DFT results

rev-vdW-DF2 gives SiFI3(ads) → SiFI2(ads) + I(ads) on CoSi2(110) with mixed Co/Si termination (remark: this method missed its lab check) an activation barrier relative to the adsorbed reactant of 0.14 eV and an apparent activation energy relative to the gas-phase reactant of -0.90 eV. optB88-vdW//rev-vdW-DF2 gives the dissociation of RhH(PF3)4* into RhH(PF3)3* and PF3* on the Rh(111) surface precovered with PF3 at 1.9 nm⁻² (A = 1.57 nm²) (remark: the same calculation in rev-vdW-DF2 missed its lab check on clean surfaces' barriers) an activation barrier relative to the adsorbed reactant of 0.03 eV and an apparent activation energy relative to the gas-phase reactant of -2.01 eV. optB88-vdW//rev-vdW-DF2 gives the reaction SiH3N(CH3)2* → SiH2N(CH3)2* + H* on Si-terminated C54-TiSi2(111) precovered with 10.3 Cl per nm² (1.36 nm² cell) (remark: the same calculation in rev-vdW-DF2 missed its lab check on clean surfaces' barriers; the surface itself rearranges; the layer rearranges into a lower form than its reference; it may split as it lands; the layer has a lower arrangement that the search missed; counts from the reactant's rearranged layer; the top may be too high, as its layer is in a higher form than the reactant's; may include a further rebuilding of the surface) an activation barrier relative to the adsorbed reactant of 1.71 eV. r2SCAN+rVV10//rev-vdW-DF2 gives the reaction CH3Br* → CH3* + Br* on Si-terminated ZrSi2(021) (axes c < a < b) (remark: the same calculation in rev-vdW-DF2 missed its lab check) an activation barrier relative to the adsorbed reactant of 0.82 eV and an apparent activation energy relative to the gas-phase reactant of 0.23 eV. RPBE//rev-vdW-DF2 gives the reaction Ni(dmap)2* → Ni(dmap)* + dmap* on Al-terminated NiAl(100) (dmap: 1-dimethylamino-2-propoxide) (remark: a bond is so stretched that an adsorbate may be little more than its pieces) an activation barrier relative to the adsorbed reactant of 0.11 eV. RPBE//rev-vdW-DF2 predicts that the reaction Ni(CH2CHCH2)2* → Ni(CH2CHCH2)(CH2CHCH)* + H* on Ni/Si-terminated NiSi(111) precovered with 5.2 CH3 per nm² (1.16 nm² cell) (remark: the surface itself rearranges; the layer rearranges into a higher form than its reference, and a lower one may exist; the reactant is unbound in this method, so this means little) has an activation barrier relative to the adsorbed reactant of 3.12 eV. r2SCAN+rVV10//rev-vdW-DF2 gives the reaction OH* → H* + O* on Si-terminated IrSi(011) (axes b < a < c) precovered with 15.3 Si per nm² (1.57 nm² cell) (remark: the same calculation in rev-vdW-DF2 missed its lab check on clean surfaces' barriers; the barrier may be too high, as the path starts above the reactants' lowest state; the surface itself rearranges; the layer is metastable) an activation barrier relative to the adsorbed reactant of 0.88 eV and a ΔEa,app (covered − clean), with gas-phase reference states of -0.87 eV. r2SCAN+rVV10//rev-vdW-DF2 predicts that breakdown of Ti(CH3)Cl2 already adsorbed on Si/Ti-terminated Ti5Si3(0001) into TiCl2* and CH3* (remark: the same calculation in rev-vdW-DF2 missed its lab check; run without spin, with rev-vdW-DF2's change with spin added; the program warned about an electronic state) has an activation barrier relative to the adsorbed reactant of 0.67 eV. optB88-vdW//rev-vdW-DF2 gives the reaction Ru(CO)5* → Ru(CO)4* + CO* on Ru(0001) precovered with 10.1 H per nm² (1.59 nm² cell) (remark: the same calculation in rev-vdW-DF2 missed its lab check on clean surfaces' barriers; a ligand is bound by another atom than usual; an adsorbed state may be short-lived; it may split as it lands; the search may have missed a lower arrangement of the layer) an activation barrier relative to the adsorbed reactant of 0.12 eV. r2SCAN+rVV10//rev-vdW-DF2 predicts that the reaction Hf(MeCp)2(NH)* → Hf(MeCp)2N* + H* on Hf/N-terminated HfN(100) (remark: the same calculation in rev-vdW-DF2 missed its lab check; an adsorbate's ring lies on the surface, and has nearly left its metal) has an activation barrier relative to the adsorbed reactant of 1.80 eV. rev-vdW-DF2 predicts that CH3CH2I* → C2H5* + I* on acac-precovered Mo(110) (2.3 acac/nm²) (1.75 nm² cell, acac: acetylacetonate) (remark: this method missed its lab check on clean surfaces' barriers; the layer has a lower arrangement that the search missed) has an activation barrier relative to the adsorbed reactant of 0.67 eV. RPBE//rev-vdW-DF2 predicts that the reaction CH3* → CH2* + H* on Si-terminated tetragonal WSi2(112) precovered with 4.8 CH3 per nm² (1.24 nm² cell) (remark: the surface itself rearranges) has an activation barrier relative to the adsorbed reactant of 0.64 eV, a reverse activation barrier from the separately adsorbed products of 0.79 eV and a ΔEa,app (covered − clean), with gas-phase reference states of 0.51 eV. RPBE//rev-vdW-DF2 predicts that the surface reaction CH2C(O)CCHCHC_ads → CHC(O)CCHCHC_ads + H_ads on single-crystal Pt(111) has an activation barrier relative to the adsorbed reactant of 0.62 eV. r2SCAN+rVV10//rev-vdW-DF2 predicts that the step Ir(acac)(CO)2* → Ir(CH3C(O)CC(CH3)O)(CO)2* + H* on the (111) surface of iridium precovered with 23.0 B atoms per square nanometre (1.61 nm² cell, acac: acetylacetonate) (remark: the same calculation in rev-vdW-DF2 missed its lab check on clean surfaces' barriers; the layer has a lower arrangement that the search missed; the search may have missed a lower arrangement of the layer) has an activation barrier relative to the adsorbed reactant of 2.50 eV, an apparent activation energy relative to the gas-phase reactant of -0.33 eV and a ΔEa,app (covered − clean), with gas-phase reference states of 2.25 eV. rev-vdW-DF2 predicts that cyclo[C(CC)CCCHCH]* ⟶ CHCHC(CC)CC* on RuAl(110) with mixed Al/Ru termination (remark: this method missed its lab check) has an activation barrier relative to the adsorbed reactant of 1.46 eV. RPBE//rev-vdW-DF2 gives Si3H8* → SiH3SiHSiH3* + H* on I-precovered, Si-terminated tetragonal MoSi2(112) (5.6 I/nm²) (A = 1.24 nm²) (remark: the surface itself rearranges; the barrier may be far too high, as the path may not begin at the reactant's lowest pose; the layer rearranges into a higher form than its reference, and a lower one may exist; the search may have missed a lower arrangement of the layer; the reactant is unbound in this method, so this means little) an activation barrier relative to the adsorbed reactant of 2.22 eV.